[PET-OMat-S (machine-learned potential)] rhombohedral Zr3Ag3S8 (R-3m, no. 166), In-for-Ag substitution (6-fold site), 1 out of 6: substitutional energy = -2.04 eV
[DFT (LDA)] rhombohedral Pd16ON31 (R3, no. 146): calculated highest occupied to lowest unoccupied eigenvalue gap = 0.000 eV
[DFT (PBEsol)] monoclinic HfTa3SiGe (C2, no. 5): average DOS within approximately ±0.4 eV of the Fermi level = 0.563 states/eV per atom, mixing enthalpy with respect to Fmm2 HfTa3Si2 and Fmm2 HfTa3Ge2 = 4.980 meV/atom
[DFT (r2SCAN)] tetragonal SnGe9Si2 (P-4m2, no. 115), neutral Sn vacancy, periodic cell with 48 atoms: average outward displacement of the defect's nearest neighbors = -0.500 angstrom, maximum host-atom displacement = 0.514 angstrom
[DFT (PBEsol)] Ni2VPO7 (Cm), neutral O vacancy (site 1 of 5), 33-atom cell, from the pure elements: ΔE_f = 3.09 eV
[hybrid DFT (HSE06)] orthorhombic LaO3(001) (Cmcm, no. 63), 8.3 Å thick layer: calculated energy band gap = 2.04 eV
[BEEF-vdW] Zr2N2Te (P-3m1), Nb substituting for Zr, 1 in 12: average DOS within approximately ±0.4 eV of the Fermi level = 0.166 states/eV per atom
[r²SCAN+D3(BJ)+SOC] Sc6BiSb2Se3 (C2/m): average DOS within approximately ±0.4 eV of the Fermi level = 0.478 states/eV per atom, mixing enthalpy with respect to R-3m Sc2BiSe and R-3m Sc2SbSe = 0.774 meV/atom
[DFT (r2SCAN)] Ta2TiC2Si (I4mm), neutral Si vacancy, 30-atom cell: average outward displacement of the defect's nearest neighbors = -0.014 angstrom, maximum host-atom displacement = 0.107 angstrom
[HSE06+D3] monoclinic Mo4S5Se2Te (Pm, no. 6): calculated energy band gap = 1.47 eV
[hybrid DFT (HSE06)] triclinic CsInBr3(010) (P-1, no. 2), 15.0 Å thick layer: calculated energy band gap = 3.73 eV
[CAM-B3LYP] rhombohedral RbLaTl2Br6 (R3, no. 146): calculated largest E_g near the Fermi energy = 7.589 eV, calculated highest occupied to lowest unoccupied eigenvalue gap = 7.589 eV
[DFT (PBEsol)] monoclinic InAlSeS (Cm, no. 8) (remark: doubtful: the cell and its end members may not have kept one structure): mixing enthalpy with respect to C2/m InAlS2 and C2/m InAlSe2 = 5.249 meV/atom
[DFT (LDA)] delafossite CuGaO2 (R-3m), (10-10) surface, 5.1 Å film: workfunction = 5.59 eV
[hybrid DFT (HSE06)] trigonal Y2Cu2GeSn(11-20) (P3m1, no. 156), 6.5 Å thick layer: average DOS within approximately ±0.2 eV of the Fermi level = 0.329 states/eV per atom
[DFT (r2SCAN)] TaSi3Ge4 (P-43m): formation energy from the elements = 0.41 eV/atom
[DFT (PBEsol)] trigonal BaOsTeO6 (P312, no. 149): maximum site-projected spin moment = 1.515 μ_B
[DFT (PBEsol)] triclinic Ag2VAsO6 (P-1, no. 2), Hf-for-vanadium substitution, 1 out of 4: substitutional energy = -1.27 eV
[DFT (r2SCAN)] rhombohedral SrMnF6(11-20) (R-3m, no. 166), 7.1 Å thick layer: conduction band minimum below the vacuum level = 5.76 eV
[DFT (r2SCAN)] Mg4Ag5Bi (P4/mmm), (110) surface, 4.8 Å film: average nearest-neighbor distance ⟨d_NN⟩ = 2.798 angstrom, film thickness (nucleus to nucleus) = 3.325 angstrom, min. internuclear distance = 2.755 angstrom
[hybrid DFT (HSE06)] trigonal Ge2BiInTe5 (P3m1, no. 156), Zn-for-In substitution, 1 out of 4 (remark: doubtful: it includes the strain energy of another functional's geometry): substitutional energy = -0.26 eV
[hybrid DFT (HSE06)] orthorhombic V2Rh3(001) (Immm, no. 71), 6.9 Å thick layer (remark: doubtful): workfunction = 3.78 eV
[hybrid DFT (HSE06)] WTaMoRu5 (Cm): atomic volume = 14.4 Å3/atom
[DFT (r2SCAN)] Y6GaSn2 (P-62m), (10-10) surface, 7.1 Å film: average nearest-neighbor distance ⟨d_NN⟩ = 3.021 angstrom, film thickness (nucleus to nucleus) = 5.396 angstrom, min. internuclear distance = 2.973 angstrom
[vdW-DF2] Y5Ir2In4 (Pbam), neutral In-on-Ir antisite, 44-atom cell: average DOS within approximately ±0.4 eV of the Fermi level = 0.593 states/eV per atom
[DFT (PBEsol)] monoclinic PbCuF4 (C2/m, no. 12): lattice parameter a = 6.035 angstrom, b-axis lattice constant = 5.737 angstrom, unit-cell parameter c = 5.416 angstrom, mass per unit volume = 6.324 g/cm³, average nearest-neighbor distance ⟨d_NN⟩ = 2.001 angstrom, conventional unit-cell parameter β = 103.8 degrees
[DFT (PBEsol)] orthorhombic Cr3C(001) (Pnma, no. 62), 6.7 Å thick layer: average DOS within approximately ±0.2 eV of the Fermi level = 0.793 states/eV per atom
[WC] beta-SrCN2 (R-3m), As substituting for N, 1 in 16 (remark: doubtful: it includes the strain energy of another functional's geometry): substitutional energy = 3.44 eV
[PET-MAD-S 1.6 (machine-learned potential)] triclinic Ta4Pd (P-1, no. 2): isotropic shear modulus μ (Hill approximation) = 65.32 GPa, aggregate Young's modulus Y (VRH) = 174.5 GPa, Poisson's ratio (Hill) = 0.336, aggregate compressional wave velocity V_P = 4.087 km/s, aggregate shear-wave velocity V_S = 2.031 km/s, Θ_D (elastic) = 261.8 K
[DFT (r2SCAN)] monoclinic Ag5BiTe6(010) (C2/m, no. 12), 6.2 Å thick layer: surface energy σ = 0.47 J m⁻²
[DFT (r2SCAN)] TaMo2C, (11-20) slab, slab thickness of about 8 Å, indexed in the ordered cell, Mo atoms nearest the surface replaced with W: average DOS within approximately ±0.2 eV of the Fermi level = 0.717 states/eV per atom
[HSEsol] tetragonal Ba2Au(100) (I4/mcm, no. 140), 15.7 Å thick layer: average DOS within approximately ±0.2 eV of the Fermi level = 0.724 states/eV per atom